When two-step thermal ALD of Rh on Rh(111), with a [RhCl(PF₃)₂]2 dose followed by a NH₃ dose (doses: 10 Pa for 2 s then 100 Pa for 10 s, with 5 s purges) is calculated with a mean-field microkinetic model on rev-vdW-DF2 (worse than guessing on published processes) (remark: this model missed its lab check; depends on steps whose barriers are unknown; rests on which adsorbates are assumed to crowd each other), the upper bound of the ALD temperature window, 50–400 °C scan is 350 °C. We ran a mean-field microkinetic model on r²SCAN+rVV10//rev-vdW-DF2 (worse than guessing on published processes) on iridium thermal ALD on the Ir(100) surface by alternating Ir(CH₂CHCH₂)₃ and NH₃ pulses (doses: 10 Pa for 2 s then 100 Pa for 10 s, with 5 s purges) (remark: this model missed its lab check; the model has no sink for the precursor's carbon, so any that stays limits growth; no sign that the precursor is stable; saturation is unsure, as dense layers rebuild the surface) and found that its upper bound of the ALD temperature window, 50–400 °C scan is 400 °C. When Ru thermal ALD on Ru(10-11) with Ru(Me-amd)2(CO)₂ as the precursor and N₂H₄ as the co-reactant (doses: 10 Pa for 2 s then 100 Pa for 10 s, with 5 s purges, Me-amd: N,N'-dimethylacetamidinate) is calculated with a mean-field microkinetic model on r²SCAN+rVV10//rev-vdW-DF2 (worse than guessing on published processes) (remark: this model missed its lab check; the precursor already loosens a ligand as it lands; the model has no sink for the precursor's carbon, so any that stays limits growth; no sign that the precursor is stable), the upper bound of the ALD temperature window, 50–400 °C scan is 400 °C. We ran a mean-field microkinetic model on r²SCAN+rVV10//rev-vdW-DF2 (worse than guessing on published processes) on thermal ALD of Pt on Pt(111) from MeCpPtMe3, then N₂H₄ (doses: 10 Pa for 2 s then 100 Pa for 10 s, with 5 s purges) (remark: this model missed its lab check; the model has no sink for the precursor's carbon, so any that stays limits growth; no sign that the precursor is stable; the window has gaps) and found that its upper bound of the ALD temperature window, 50–400 °C scan is 400 °C.